Simulation summary

amorphous ZrO2 with a Zr3Mn overlayer / r²SCAN (remark: a learned potential made the glass; this method failed a lab check: effective work function on HfO₂) / effective gate work function φ_m,eff 3.678 eV
hexagonal CdSe(11-20) grown on tetragonal Ca2ZnN2(001) / r2SCAN+rVV10 with HSE06 band edges / valence band discontinuity ΔE_v (positive if higher in CdSe) -1.10 eV / conduction band discontinuity ΔE_c (positive if higher in CdSe) -1.24 eV
orthorhombic BeSiN2(100) grown on tetragonal ZrSiO4(110) / r2SCAN+rVV10 with HSE06 band edges / valence band discontinuity ΔE_v (positive if higher in BeSiN2) 3.50 eV / conduction band discontinuity ΔE_c (positive if higher in BeSiN2) 3.51 eV
orthorhombic V3B4(001) on top of rhombohedral BiAlO3(11-20) / r2SCAN+rVV10 with HSE06 band edges (remark: this method failed a lab check: a barrier's change between two metals on one substrate) / p-SBH 2.74 eV
amorphous SiO2/largely crystalline HfO2 with a mixed oxide layer of 50% B and 50% V / r²SCAN (remark: a learned potential made the glass) / V_t shift -0.164 V / added stack thickness Δt 2.931 angstrom / excess energy per cation over the crystalline oxide -0.041 eV
Sb(0001) on Nb2O5(111) (B-type pentoxide structure) / r2SCAN+rVV10 with HSE06 band edges / n-SBH 0.79 eV
Tl(0001) bonded to CaF2(110) / r2SCAN+rVV10 with HSE06 band edges / n-SBH 3.73 eV
cubic PdAs2(100) on top of tetragonal Ga2Te5(121) / r2SCAN+rVV10 with HSE06 band edges (remark: this method failed a lab check: a barrier's change between two metals on one substrate) / n-SBH 0.93 eV / p-SBH 0.56 eV
P63mc GaN(11-20) on P-4m2 InGaP2(112) [zincblende (110)] / r2SCAN+rVV10 with HSE06 band edges / valence band discontinuity ΔE_v (positive if higher in GaN) -1.36 eV / conduction band discontinuity ΔE_c (positive if higher in GaN) 0.06 eV
PtIn2/diamond(100) interface / r²SCAN / specific interface energy γ_i 4.75 J/m²
hexagonal NaO(10-10) grown on tetragonal AgGaTe2(110) / r2SCAN+rVV10 / work of interfacial separation 0.93 J/m² / shortest nearest-neighbour distance across the interface 1.93 angstrom / dipole-induced potential shift at the interface -2.27 eV
tetragonal VNi3(112) on top of tetragonal KN3(101) / r2SCAN+rVV10 with HSE06 band edges (remark: this method failed a lab check: a barrier's change between two metals on one substrate) / n-SBH 3.10 eV / p-SBH 2.42 eV
tetragonal CuAlTe2(110) grown on cubic InP(110) / r2SCAN+rVV10 with HSE06 band edges (remark: this method missed its lab check) / conduction band discontinuity ΔE_c (positive if higher in CuAlTe2) 1.14 eV
orthorhombic BaTiO3(100) grown on SiC(110) [F-43m] / r2SCAN+rVV10 with HSE06 band edges / valence band discontinuity ΔE_v (positive if higher in BaTiO3) -2.02 eV / conduction band discontinuity ΔE_c (positive if higher in BaTiO3) -0.73 eV
Pna21 BiInO3(100) on P21/c Ca3WO6(010) / r2SCAN+rVV10 with HSE06 band edges / valence band discontinuity ΔE_v (positive if higher in BiInO3) 1.01 eV
junction between AlxGa1−xSb (x = 0.6875) and Al0.25Ga0.75As0.0625Sb0.9375, pseudomorphic on InAs(001) / HSE06 + spin-orbit coupling / conduction band discontinuity ΔE_c (positive if higher in Al0.25Ga0.75As0.0625Sb0.9375) -0.291 eV / valence band discontinuity ΔE_v (positive if higher in Al0.6875Ga0.3125Sb) -0.145 eV / theoretical energy gap of Al0.6875Ga0.3125Sb 1.298 eV / theoretical energy gap of Al0.25Ga0.75As0.0625Sb0.9375 0.861 eV
cubic TaIr3(110) on top of rhombohedral La2GeI2(0001) / r2SCAN+rVV10 with HSE06 band edges (remark: this method failed a lab check: a barrier's change between two metals on one substrate) / n-SBH -0.03 eV / p-SBH 0.67 eV
amorphous SiO2/largely crystalline HfO2 with a mixed oxide layer of 75% V and 25% Nb / r2SCAN with HSE06's opening (remark: a learned potential made the glass) / theoretical bandgap (slab calculation) 3.106 eV
junction between AlxGa1−xSb (x = 0.375) and MgS0.1875Se0.3125Te0.5, pseudomorphic on Al0.375Ga0.625Sb(110) / HSE06 + spin-orbit coupling (remark: this method failed a lab check: barrier for electrons) / conduction band discontinuity ΔE_c (positive if higher in MgS0.1875Se0.3125Te0.5) 0.061 eV
monoclinic Nb2Se3(10-1) grown on orthorhombic Rh2O3(001) / r2SCAN+rVV10 (remark: this method failed a lab check: work of separation) / work of interfacial separation 1.29 J/m²
amorphous Al2O3 with a largely disordered Sr3Ir overlayer, with 2 interfacial O atoms per nm² / r²SCAN (remark: a learned potential made the glass; this method failed its lab check) / effective gate work function φ_m,eff 3.057 eV
cubic SrPd2(100) on top of monoclinic InGa3N4(010) [wurtzite (11-20)] / r2SCAN+rVV10 with HSE06 band edges (remark: this method failed a lab check: a barrier's change between two metals on one substrate) / n-SBH 0.72 eV / p-SBH 1.47 eV
Cr(110) on CoSi2(111) (fluorite structure) / r2SCAN+rVV10 (remark: this method failed its lab check) / work of separation (WoS) 3.99 J/m² / W_ad (capped at 2γ_metal) 3.99 J/m² / equilibrium wetting angle θ_eq 74 °
Fm-3m PbTe(100) on P-31m CaSb2O6(10-12) / r2SCAN+rVV10 / work of interfacial separation 0.58 J/m² / shortest nearest-neighbour distance across the interface 2.35 angstrom / dipole-induced potential shift at the interface -0.67 eV